Calculated properties

C₂₀H₁₃BrClN₃O [No. 2] by r2SCAN+rVV10 -> oxygen electric field gradient (Vzz) -18.3 ×10²¹ V/m², electric field gradient asymmetry η at the oxygen nucleus 0.33, O quadrupolar coupling magnitude 11.3 MHz, highest O NQR frequency 3.33 MHz, bromine electric field gradient (Vzz) 73.4 ×10²¹ V/m², electric field gradient asymmetry η at the bromine nucleus 0.12
LaAlO3 [Cmcm] by r²SCAN -> mean Bader effective charge QB of La 2.21 e, mean Bader effective charge QB of Al 2.55 e, mean Bader effective charge QB of O -1.59 e